{"compound": "NiRu on a-Al2O3", "method": "r2SCAN", "remark": "a learned potential made the glass", "work function of the separated electrode [eV]": 4.483, "rigid work of separation [J/m²]": 1.520}
{"compound": "largely disordered Zn3Al on a-HfO2, with 4.5 interfacial O atoms per nm²", "method": "r2SCAN", "remark": "a learned potential made the glass", "work function of the separated electrode [eV]": 5.021}
{"compound": "crystalline NbTi on a-HfO2, with 7 interfacial O atoms per nm²", "method": "r2SCAN", "remark": "a learned potential made the glass", "work function of the separated electrode [eV]": 4.347, "rigid work of separation [J/m²]": 2.531}
{"compound": "crystalline ScVC2 on a-ZrO2, with 2 interfacial O atoms per nm²", "method": "r2SCAN", "remark": "a learned potential made the glass", "work function of the separated electrode [eV]": 4.316, "rigid work of separation [J/m²]": 3.664}
{"compound": "crystalline Ru3Be on a-HfSiO4", "method": "r2SCAN", "remark": "a learned potential made the glass", "work function of the separated electrode [eV]": 4.843, "rigid work of separation [J/m²]": 1.385}
{"compound": "largely disordered Pt3La on amorphous ZrO2 with 4.5 O/nm² between them", "method": "r2SCAN", "remark": "a learned potential made the glass", "work function of the separated electrode [eV]": 3.609}
{"compound": "LuW on amorphous Al2O3", "method": "r2SCAN", "remark": "a learned potential made the glass", "work function of the separated electrode [eV]": 2.981, "rigid work of separation [J/m²]": 3.311}
{"compound": "crystalline HfMo on a-HfO2, with 4.5 interfacial O atoms per nm²", "method": "r2SCAN", "remark": "a learned potential made the glass", "work function of the separated electrode [eV]": 4.109, "rigid work of separation [J/m²]": 3.096}
{"compound": "crystalline HfZr on amorphous HfO2 with 2 O/nm² between them", "method": "r2SCAN", "remark": "a learned potential made the glass", "work function of the separated electrode [eV]": 3.891, "rigid work of separation [J/m²]": 3.884}
{"compound": "crystalline Nb3YN4 on a-HfSiO4, with 2 interfacial O atoms per nm²", "method": "r2SCAN", "remark": "a learned potential made the glass", "work function of the separated electrode [eV]": 3.897, "rigid work of separation [J/m²]": 2.360}
{"compound": "crystalline Hf on a-HfO2, with 4.5 interfacial O atoms per nm²", "method": "r2SCAN", "remark": "a learned potential made the glass", "work function of the separated electrode [eV]": 4.055, "rigid work of separation [J/m²]": 3.615}
{"compound": "crystalline NbYN2 on a-Al2O3, with 2 interfacial O atoms per nm²", "method": "r2SCAN", "remark": "a learned potential made the glass", "work function of the separated electrode [eV]": 3.909, "rigid work of separation [J/m²]": 3.352}